First-principles data

Compound	Symmetry	Case	Functional	Remark	Result
amorphous In-Ga-Sn-Zn oxide (In:Ga:Sn:Zn = 2:1:1:2)	-	-	r2SCAN meta-GGA	a learned potential made the glass; not checked against measurements	mean electron effective mass 0.214 m_e; electronic dielectric constant 4.30; density 6.36 g/cm³
gas-phase reaction La(OEt)3 → La(OH)(OEt)2 + C2H4	-	-	ωB97M(2)//PBE0-D3(BJ)	not checked against measurements	activation enthalpy at 298 K (one step) 275.8 kJ/mol
reaction TaF3(g) + e⁻ → TaF2⁻(g) + F(g)	-	-	CCSD(T)//ωB97X-D3(BJ)	not checked against measurements; a ground state's spin is unsure	thermochemical threshold energy at 0 K 5.14 eV
gas-phase ion-pair formation e⁻ + MoCp(NH2)2 → MoCp(NH2)⁺ + NH2⁻ + e⁻	-	-	PBE0-D3(BJ)//ωB97X-D3(BJ)	not checked against measurements; a ground state's spin is unsure	thermochemical threshold energy at 0 K 8.50 eV
gaseous SnH3(OMe)	-	name: trihydrido(methoxo)tin	B2GP-PLYP-D3(BJ)//ωB97X-D3(BJ)	not checked against measurements	vertical ionization energy 9.91 eV; adiabatic ionization energy 9.23 eV
adsorbed Al(N(CH3)2)Cl2 on the mixed Al–Rh-terminated (110) facet of RhAl	-	-	detailed balance with unit sticking on r²SCAN+rVV10//rev-vdW-DF2	the same calculation in rev-vdW-DF2 missed its lab check on binding energies	log10 of the desorption rate constant in s⁻¹ (200 °C) -8.7; log10 of the desorption rate constant in s⁻¹ (300 °C) -4.0; log10 of the desorption rate constant in s⁻¹ (400 °C) -0.8
magnesium and tantalum co-doped GaN, hexagonal BN-like polymorph with planarity enforced, 33.3% and 16.7% of cation sites respectively	-	zero stress, one Ga24Mg16Ta8N48 special quasirandom structure (SQS)	r²SCAN+rVV10	not checked against measurements	energy relative to the wurtzite phase 109.9 meV per formula unit
AlN	P63mc	ordered alloy with Mg on 1 of 8 Al sites, wurtzite structure, neutral Al7MgN8 cell of symmetry P3m1, in tension along [0001], other stresses relaxed	r2SCAN meta-GGA	-	shortest Al-N distance (among the unstrained crystal's neighbours, at the highest stress) 1.87 Å; longest Al-N distance (among the unstrained crystal's neighbours, at the highest stress) 2.36 Å; shortest Mg-N distance (among the unstrained crystal's neighbours, at the highest stress) 2.11 Å; longest Mg-N distance (among the unstrained crystal's neighbours, at the highest stress) 2.22 Å
α-Si3N4	P31c	Pb on Si's site, on the 6c site with 4 N neighbours at a mean 1.74 Å	DD-RSH-CAM	spin-orbit coupling matters here, and is left out	transition level above valence band (0/-2) 4.18 eV; transition level below conduction band (0/-2) 3.07 eV
reaction Mo((CH3)3CN)2Cl2* + SiH3* → Mo((CH3)3CN)2Cl* + SiH3Cl* on Mo(110)	-	-	harmonic transition-state theory on RPBE//rev-vdW-DF2	only an estimate, as no saddle converged	log10 of the forward rate constant in s⁻¹ (200 °C, per site at unit coverages) -1.5; log10 of the forward rate constant in s⁻¹ (300 °C, per site at unit coverages) 0.8; log10 of the forward rate constant in s⁻¹ (400 °C, per site at unit coverages) 2.5; log10 of the backward rate constant in s⁻¹ (300 °C, per site at unit coverages) 5.9
a-InGaZnO4 obtained at a quenching rate of 270 K ps⁻¹	-	O atom (neighbours Ga at 1.90 Å (which has 5 O), Zn at 1.98 Å (4 O), Zn at 2.05 Å (4 O), In at 2.19 Å (5 O)), pristine, quenched model 1	r2SCAN meta-GGA	not checked against measurements; a learned potential made the glass	initial-state O 1s binding-energy shift (relative to its element's mean in the defect-free film) 0.05 eV
aqueous cleavage of the Si-O bond of Si(CH3)2-O in the ring Si(CH3)2O(SiH2O)2 (a cluster model of a low-k organosilicate) by OH⁻	-	microsolvated by 3 extra waters, 1 mol/L etchant, associative route	r²SCAN-D4/SMD//B3LYP-D4	this method missed its lab check; the change with temperature is unreliable	log10 of the Eyring rate per bond in s⁻¹ (80 °C, 1 mol/L of etchant) 3.0
gallium arsenide	F-43m, #216	As-site O at the 30° Ga-core Shockley partial, Burgers vector 1/6⟨112⟩, line along ⟨110⟩, glide plane (111), core structure: glide set, with its core atoms paired along the line, one defect per 16.0 Å of line	r2SCAN meta-GGA	-	distance from O to its nearest atom (at the core, charge +1) 1.94 Å; Löwdin charge of O (at the core, charge +1) -0.68 e; distance of its best site from the core's centre (charge +1) 3.0 Å; excess Voronoi volume of its best site in the clean core (charge +1) 0.1 %
bimolecular gas-phase abstraction step CH3 + WOF4 → CH3F + WOF3	-	-	PW6B95-D3(BJ)//ωB97X-D3(BJ)	the same calculation in ωB97M-V missed its lab check on activation energies; strong spin-orbit coupling is left out	activation enthalpy at 298 K (from separated reactants, doublet path) 71.7 kJ/mol
intermediate of the gas-phase ligand exchange NiCp2 + AlH3 → NiHCp + AlH2Cp	-	triplet PES, product bonds already made and reactant bonds still in place	ωB97X-D3(BJ)	-	Al-C distance (bond that the reaction forms) 2.13 Å; Al-C Mayer bond order (bond that the reaction forms) 0.77
adsorbate-free Rh(111)	-	C atom (in C2H5; bonded to 3 H and C; one of 2 alike) of reacted GaEt3 (split into C2H5Ga (on Rh) and 2 × C2H5 (on Rh)), 1.01 nm⁻² coverage	PBEsol ΔSCF on r²SCAN+rVV10 geometries	not checked against measurements; other products may be lower	core-level C 1s binding-energy shift (relative to C bonded to 3 H and C in gaseous GaEt3, after adding the adsorbate-free surface's work function) -0.86 eV